the gas-phase dissociative ionization e⁻ + WO2H(OiPr) → WO2H⁺ + OiPr + 2 e⁻ was studied in r2SCAN-D4//ωB97X-D3(BJ) (remark: not checked against measurements), where its thermochemical threshold at 0 K equals 14.07 eV.
the gas-phase dissociative electron attachment e⁻ + GaMe(iBu) → Ga(iBu) + CH3⁻ was studied in PBE0-D3(BJ)//ωB97X-D3(BJ) (remark: not checked against measurements), where its thermochemical threshold at 0 K equals 1.61 eV.
dissociative electron attachment to gas-phase SO2(OH) yielding SO(OH)⁻ + O was studied in CCSD(T)//ωB97X-D3(BJ) (remark: not checked against measurements), where its thermochemical threshold at 0 K equals 2.69 eV.
Within CCSD(T)//ωB97X-D3(BJ), the gas-phase dissociative ionization e⁻ + SnH2F → SnH2 + F⁺ + 2 e⁻ (remark: not checked against measurements) is found to have a thermochemical threshold at 0 K of 21.18 eV.
the gas-phase ion-pair formation e⁻ + SbH2I → SbHI⁺ + H⁻ + e⁻ was studied in ωB97M-V//ωB97X-D3(BJ) (remark: not checked against measurements), where its thermochemical threshold at 0 K equals 10.04 eV.
Within PBE0-D3(BJ)//ωB97X-D3(BJ), the gas-phase dissociative ionization e⁻ + TiCp(OH) → TiCp⁺ + OH + 2 e⁻ (remark: not checked against measurements) is found to have a thermochemical threshold at 0 K of 10.86 eV.
the gas-phase dissociative electron attachment e⁻ + CHCl2Br → CHCl2 + Br⁻ was studied in CCSD(T)//ωB97X-D3(BJ) (remark: not checked against measurements), where its thermochemical threshold at 0 K equals -0.77 eV.
Within B2GP-PLYP-D3(BJ)//ωB97X-D3(BJ), the gas-phase dissociative electron attachment e⁻ + PdCp → Pd⁻ + Cp (remark: not checked against measurements; a structure keeps a stray imaginary mode) is found to have a thermochemical threshold at 0 K of 1.44 eV.